First-principles data

| crystal | symmetry | system | method | result |
|---|---|---|---|---|
| bismuth oxysulfide | Pnnm | lithium in an interstitial position | the study of a defect (r²SCAN, against HSE06's band edges) | defect's formation energy in mid-gap, under the growth that favours it 0.78 eV; interstitial's formation energy in mid-gap, from its element -1.52 eV |
| MgCdSi2As4 | I-4 | Rb on Cd's site | the study of a defect (r²SCAN, against HSE06's band edges, with one trapped carrier's self-interaction removed) | defect's formation energy in mid-gap, under the growth that favours it 2.63 eV; defect's formation energy in mid-gap on its cheapest site, under the growth that favours it 2.63 eV |
| Ca<sub>3</sub>Al<sub>3</sub>SbSi<sub>2</sub>O<sub>14</sub> | P321 | hydrogen in an interstitial position | the study of a defect (r²SCAN, against HSE06's band edges) | defect's formation energy in mid-gap, under the growth that favours it 0.48 eV |
| YWN<sub>3</sub> | C2/c | substitutional iron on the yttrium site | the study of a defect (r²SCAN, against HSE06's band edges) | defect's formation energy in mid-gap, under the growth that favours it 2.96 eV |
| chalcopyrite BeSnP<sub>2</sub> | - | substitutional bismuth on the tin site | the study of a defect (r²SCAN, against HSE06's band edges) | defect's formation energy in mid-gap, under the growth that favours it 1.70 eV |
| CaY<sub>2</sub>Te<sub>4</sub> | P2/m | hydrogen in an interstitial position | the study of a defect (r²SCAN+rVV10, against HSE06's band edges) | defect's formation energy in mid-gap, under the growth that favours it 1.51 eV |
| skutterudite cobalt triarsenide | Im-3 | carbon in an interstitial position | the study of a defect (r²SCAN, against HSE06's band edges) | defect's formation energy in mid-gap, under the growth that favours it 4.13 eV; interstitial's formation energy in mid-gap, from its element 4.13 eV |
| luzonite-type In<sub>3</sub>GaAs<sub>4</sub> | P-43m | iron in an interstitial position | the study of a defect (r²SCAN+rVV10, against HSE06's band edges) | defect's formation energy in mid-gap, under the growth that favours it 1.86 eV; interstitial's formation energy in mid-gap, from its element 1.86 eV |
| Ge<sub>3</sub>Si | P-4m2 | substitutional chromium on the silicon site | the study of a defect (r²SCAN, against HSE06's band edges) | defect's formation energy in mid-gap, under the growth that favours it 2.53 eV; defect's formation energy in mid-gap on its cheapest site, under the growth that favours it 2.53 eV |
| NiAs-type magnesium telluride | - | substitutional antimony on the tellurium site | the study of a defect (r²SCAN+rVV10, against HSE06's band edges, with one trapped carrier's self-interaction removed) | defect's formation energy in mid-gap, under the growth that favours it 0.74 eV |
| Ca<sub>5</sub>Ga<sub>6</sub>O<sub>14</sub> | Cmc2<sub>1</sub> | chlorine in an interstitial position | the study of a defect (r²SCAN, against HSE06's band edges, with one trapped carrier's self-interaction removed) | defect's formation energy in mid-gap, under the growth that favours it 2.22 eV; interstitial's formation energy in mid-gap, from its element 0.54 eV |
| titanium trisulfide | P2<sub>1</sub>/m | nitrogen in an interstitial position | the study of a defect (r²SCAN+rVV10, against HSE06's band edges) | defect's formation energy in mid-gap, under the growth that favours it 3.36 eV; interstitial's formation energy in mid-gap, from its element 2.33 eV |
| BaSr<sub>3</sub>O<sub>4</sub> | Pm-3m | substitutional cesium on the strontium site | the study of a defect (r²SCAN, against HSE06's band edges, with one trapped carrier's self-interaction removed) | defect's formation energy in mid-gap, under the growth that favours it -0.31 eV; defect's formation energy in mid-gap on its cheapest site, under the growth that favours it -0.31 eV |
| Hg3SeS2 | Cc | interstitial Be | the study of a defect (r²SCAN+rVV10, against HSE06's band edges) | defect's formation energy in mid-gap, under the growth that favours it 0.38 eV; interstitial's formation energy in mid-gap, from its element -1.62 eV |
| orthorhombic calcium zirconate | - | sodium in an interstitial position | the study of a defect (r²SCAN, against HSE06's band edges, with one trapped carrier's self-interaction removed) | defect's formation energy in mid-gap, under the growth that favours it 1.16 eV; mid-gap cost of interstitial Na from its element 1.16 eV |
| kyanite (Al<sub>2</sub>SiO<sub>5</sub>) | P-1 | oxygen interstitial | the study of a defect (r²SCAN, against HSE06's band edges) | defect's formation energy in mid-gap, under the growth that favours it 4.09 eV; interstitial's formation energy in mid-gap, from its element 2.99 eV |
| HfTiO4 | P21212 | interstitial Ne | the study of a defect (r²SCAN, against HSE06's band edges) | defect's formation energy in mid-gap, under the growth that favours it 3.24 eV; interstitial's formation energy in mid-gap, from its element 3.24 eV |
| β-tin monosulfide | - | carbon in an interstitial position | the study of a defect (r²SCAN+rVV10, against HSE06's band edges) | defect's formation energy in mid-gap, under the growth that favours it 3.30 eV; interstitial's formation energy in mid-gap, from its element 3.30 eV |
| c-indium oxide | - | gallium in an interstitial position | the study of a defect (r²SCAN, against HSE06's band edges) | defect's formation energy in mid-gap, under the growth that favours it -0.54 eV; interstitial's formation energy in mid-gap, from its element -1.17 eV |
| alpha-Y2Si2O7 | P-1 | Ca on Y's site | the study of a defect (r²SCAN, against HSE06's band edges, with one trapped carrier's self-interaction removed) | defect's formation energy in mid-gap, under the growth that favours it -0.75 eV |
| Mg4CdSe5 | P3m1 | Au on Mg's site | the study of a defect (r²SCAN+rVV10, against HSE06's band edges, with one trapped carrier's self-interaction removed) | defect's formation energy in mid-gap, under the growth that favours it 0.88 eV |
| BiSb<sub>3</sub>Te<sub>6</sub> | R-3m | chlorine in an interstitial position | the study of a defect (r²SCAN+rVV10, against HSE06's band edges) | defect's formation energy in mid-gap, under the growth that favours it 1.71 eV; interstitial's formation energy in mid-gap, from its element 0.27 eV |
| B1 zinc oxide | - | beryllium in an interstitial position | the study of a defect (r²SCAN, against HSE06's band edges) | defect's formation energy in mid-gap, under the growth that favours it 1.25 eV; interstitial's formation energy in mid-gap, from its element -2.07 eV |
| scandium(III) sulfide | Fddd | substitutional lithium on the scandium site | the study of a defect (r²SCAN, against HSE06's band edges) | defect's formation energy in mid-gap, under the growth that favours it 1.39 eV; defect's formation energy in mid-gap on its cheapest site, under the growth that favours it 1.18 eV |
| GeSiO<sub>4</sub> | P3<sub>1</sub>21 | chlorine in an interstitial position | the study of a defect (r²SCAN, against HSE06's band edges) | defect's formation energy in mid-gap, under the growth that favours it 3.72 eV; mid-gap cost of interstitial Cl from its element 2.52 eV |
| Bi<sub>24</sub>V<sub>2</sub>O<sub>41</sub> | P222 | substitutional selenium on the vanadium site | the study of a defect (r²SCAN, against HSE06's band edges) | defect's formation energy in mid-gap, under the growth that favours it 0.54 eV |
| AgIn<sub>3</sub>Sb<sub>2</sub>Te<sub>2</sub> | P-4m2 | nickel in an interstitial position | the study of a defect (r²SCAN+rVV10, against HSE06's band edges) | defect's formation energy in mid-gap, under the growth that favours it 1.81 eV; interstitial's formation energy in mid-gap, from its element 1.19 eV |
| aluminum monoxycarbide | R-3m | substitutional phosphorus on the oxygen site | the study of a defect (r²SCAN, against HSE06's band edges) | defect's formation energy in mid-gap, under the growth that favours it 2.14 eV; defect's formation energy in mid-gap on its cheapest site, under the growth that favours it 2.14 eV |
| MgCd<sub>3</sub>Te<sub>4</sub> | P-43m | substitutional lithium on the magnesium site | the study of a defect (r²SCAN+rVV10, against HSE06's band edges, with one trapped carrier's self-interaction removed) | defect's formation energy in mid-gap, under the growth that favours it 0.21 eV |
| 4H-tin disulfide | P6<sub>3</sub>mc | substitutional bismuth on the tin site | the study of a defect (r²SCAN+rVV10, against HSE06's band edges) | defect's formation energy in mid-gap, under the growth that favours it 1.08 eV |
| C5H4O2N4 | P-1 | Fe on N's site | the study of a defect (r²SCAN+rVV10, against HSE06's band edges) | defect's formation energy in mid-gap, under the growth that favours it 1.60 eV |
| Zn<sub>2</sub>TaN<sub>3</sub> | Cmc2<sub>1</sub> | zinc interstitial | the study of a defect (r²SCAN, against HSE06's band edges) | defect's formation energy in mid-gap, under the growth that favours it 2.44 eV; interstitial's formation energy in mid-gap, from its element 2.44 eV |